Computed values

Crystal; Space group; Functional; Volume [Å³/atom]
KrCl₂; Ibam; r2SCAN+D3; 36.7
UMoB₂; Pnma; DFT (r2SCAN); 12.9